crystal; space group; case; functional; remark; result
AlN; Fm-3m; -; hybrid DFT (HSE06); -; net magnetization 0.00 μ_B/atom
Cl₂MoTe₂V; P3m1; -; r2SCAN+rVV10; -; bulk modulus B 31 GPa
Hf5CN4; I4/m; -; DFT (r2SCAN); -; "shear modulus 179 GPa; elastic modulus 441 GPa"
LuCuO2; R-3m; -; hybrid DFT (HSE06); -; calculated smallest direct gap 4.08 eV
VO (vanadium monoxide); R-3; -; DFT (r2SCAN); the magnetic order is undecided; net magnetization 0.00 μ_B/atom
MgHfAgB3; P-3m1; -; DFT (PBEsol); -; "electron-phonon resistivity at room temperature along the direction of highest conductivity 8.90 μΩ-cm; ratio of the largest to the smallest principal resistivity 4.07; electron-phonon resistivity at 77 K in the Ziman approximation 1.87 μΩ-cm; temperature coefficient of the phonon-limited resistivity at room temperature 0.410 % per K; Drude scattering time τ at room temperature 27.7 fs; plasma frequency (PBEsol) 3.85 eV"
Ag₄Cd₃Zn; P4/mmm; -; DFT (r2SCAN); -; "shear modulus 21 GPa; elastic modulus 58 GPa"
Ca₂GePbTe₄; Pm; -; r2SCAN+rVV10; -; ΔE_f -1.07 eV atom⁻¹
GeB2Te; I-42d; -; DFT (r2SCAN); -; volume per atom 16.1 Å³ per atom
Ca₃Si₅Sr₂; Cmcm; -; DFT (r2SCAN); -; "hyperbolic bandwidth 0.00 eV; CIE 1976 a,b chroma 5; L* 69; redness (a*) -5; CIE 1976 colour parameter b* -2; lowest plasma energy ħω_p over all polarisations 1.59 eV"
4H-InN; P63mc; gap: HSE06; Meep, on r2SCAN; -; "best focus (BF) difference between two pitches on the photomask 10.1 nm; dense-line contrast of the mask 100 %"
SbSe; P21/m; temperature: 600, bands: hse06, carriers: electrons, doping: 19; perturbation theory (r2SCAN); -; electronic relative permittivity ε_el provided to AMSET 17.6